Calculated properties

Q: What does r2SCAN+SOC give for TeSe (P1) (remark: The undoped crystal's own electrons and holes change the coefficient by 10 μV/K or more up to 10¹⁸ per cm³ at 600 K and up to 10¹⁹ at 900 K, and the second set's often at heavier doping and lower temperature too. Those values hang on the gap, and on giving electrons and holes the same relaxation time. r2SCAN usually makes a gap too narrow. HSE06 gives these bands a gap of 0.86 eV)?
A: The undoped conductivity over relaxation time (best conducting, 300 K) is 7.4e-05 ×10¹⁸ per Ω m s, the undoped conductivity over relaxation time (best conducting, 600 K) is 0.045 ×10¹⁸ per Ω m s, the undoped conductivity over relaxation time (best conducting, 900 K) is 0.57 ×10¹⁸ per Ω m s, the undoped conductivity over relaxation time (second, 300 K) is 4.1e-05 ×10¹⁸ per Ω m s, the undoped conductivity over relaxation time (second, 600 K) is 0.024 ×10¹⁸ per Ω m s and the undoped conductivity over relaxation time (second, 900 K) is 0.29 ×10¹⁸ per Ω m s.